{"compound": "Be32TeSe31", "space_group": "P-43m", "method": "DFT (r2SCAN)", "magnetization M [μB per atom]": 0.0}
{"compound": "TiCoSi", "space_group": "#62", "method": "DFT-PBEsol", "shear modulus μ [GPa]": 109, "Young's modulus [GPa]": 277}
{"compound": "Cs₂Zr(BO₃)₂", "space_group": "#166", "method": "DFT (r2SCAN)", "shear modulus μ [GPa]": 34, "Young's modulus [GPa]": 81}
{"compound": "CuIn₃Se₅", "space_group": "#20", "method": "hybrid DFT (HSE06)", "calculated E_gap [eV]": 0.9, "observed": "CuIn3Se5 (phase not stated): band gap 1.23 eV"}
{"compound": "BaPtSn₃", "space_group": "#107", "method": "DFT (r2SCAN)", "theoretical density [g/cm^3]": 8.41, "E_compound − E_competing phases [meV atom⁻¹]": -63, "cohesive energy (E_coh) [eV per atom]": 4.20, "D(EF) [per eV per atom]": 0.34}
{"compound": "Nb₆RuZn", "space_group": "#123", "method": "DFT (r2SCAN)", "E_f [eV per atom]": -0.1}
{"compound": "ordered Ag₂ZnSn₀.₁₂₅Si₀.₈₇₅O₄", "space_group": "#1", "method": "r2SCANh", "volume per atom [Å3/atom]": 13}
{"compound": "beta-chromic arsenate", "method": "hybrid DFT (HSE06)", "calculated direct gap Eg^dir [eV]": 4.38, "calculated band gap including spin-orbit coupling [eV]": 4.30}
{"compound": "LiMoO₂(AsO₄)", "space_group": "#33", "method": "DFT (r2SCAN)", "self-trapped hole level depth [eV]": 2.06, "hole self-trapping energy [eV]": 0.733}
{"compound": "Ba₂MgGe₂O₇", "space_group": "#113", "system": "(001) facet", "method": "band alignment in G0W0 (on r2SCAN's bands)", "remark": "about 3.0 eV less on a face of like energy", "G₀W₀ CBO vs. CdTe at the lowest-energy facet [eV]": 5.79}
{"compound": "CrB", "space_group": "Cmcm", "system": "(130) surface", "method": "DFT (r2SCAN)", "E_vac − EF [eV]": 5.0, "observed": "CrB (Cmcm): work function 3.03 eV (298 K)"}
{"compound": "BaMn3O6", "space_group": "P21/c", "method": "r2SCAN+U", "E_f [eV per atom]": -2.3}